## Sc$_{3}$Ge$_{2}$S [Immm]
DFT-r2SCAN results
ρλ along the worst axis: 33.8 ×10⁻¹⁶ Ω m²

## RbAc<sub>2</sub>PaS<sub>6</sub> [R3]
r²SCAN+rVV10 shifted to the HSE06 gap results
energy at which direct absorption first reaches 1 per micrometre: 3.56 eV
calculated absorption onset energy minus bandgap: 0.25 eV
energy at which direct absorption first reaches 10 per micrometre: 3.66 eV
optical absorption coefficient for vertical transitions at a wavelength of 589 nm: 0.00 per μm
photovoltaic efficiency limit of a 0.5 μm film from direct optical transitions: 1.3 %

## PtPdTiSc [F$\bar{4}$3m]
DFT-r2SCAN results
optical reflectivity R at 450 nm: 24 %
optical reflectivity R at 550 nm: 44 %
optical reflectivity R at 633 nm: 61 %
optical reflectivity R at 650 nm: 63 %

## In$_{2}$AuBa$_{6}$N [P2$_{1}$/c]
DFT-r2SCAN results
number of 5p electrons per barium atom in filled states: 6.0
mean energy of the filled barium 5p states measured from the Fermi level: -14.16 eV
number of 5d electrons per gold atom in filled states: 9.9
mean energy of the filled gold 5d states measured from the Fermi level: -4.97 eV
number of 5s electrons per indium atom in filled states: 1.7
mean energy of the filled indium 5s states measured from the Fermi level: -4.82 eV

## GaIn$_{5}$Br$_{6}$ [C2/m]
r²SCAN+rVV10 results
shortest Ga–Br distance: 3.00 Å
shortest In–Br distance: 3.07 Å

## VZrSi [I4/mmm]
DFT-r2SCAN results
E$_{form}$: -0.80 eV per atom

## MgTlRbCl$_{6}$ [P312]
DFT-HSE06 results
calculated E$_{g}$ (direct): 3.71 eV
calculated band gap including spin-orbit coupling: 3.70 eV
calculated min. direct gap (incl. SOC): 3.70 eV

## C [Immm]
r²SCAN + spin-orbit coupling results
valence-band spin splitting: 0.00 meV
VB spin-splitting coefficient α: 0.00 eV Å
conduction-band spin splitting: 0.00 meV
k-linear conduction-band spin-splitting coefficient: 0.00 eV Å

## AgZn8 [I4/mmm]
DFT-r2SCAN results
spectral extent of optical hyperbolicity: 0.00 eV
interband ε$_{2}$ averaged over 800–2500 nm: 61

## Zr2Rh [I4/mcm]
DFT-r2SCAN results
imaginary part of the dielectric constant due to interband transitions at 3 eV: 15
imaginary part of the dielectric constant due to interband transitions at 5 eV: 9.3

## Cr$_{4}$ZnCu$_{3}$O$_{12}$ [Im$\bar{3}$]
r²SCAN+U results
largest spin magnetic moment in an atom-centered sphere: 2.07 μ_B
relative energy of the lowest-lying non-altermagnetic spin structure (lowest altermagnet taken as zero): -13 meV per magnetic atom

## C$_{10}$H$_{8}$I$_{3}$N$_{2}$Sb [P$\bar{1}$], Mössbauer hyperfine parameters of 121Sb
r²SCAN+rVV10 results
δ$_{IS}$ (Sb, rel. to InSb): -8.42 mm/s
quadrupole coupling eQV_zz at the Sb site: -8.87 mm/s
V$_{zz}$(Sb): 20.2 ×10²¹ V/m²
(V$_{xx}$ − V$_{yy}$)/V$_{zz}$ at the Sb site: 0.39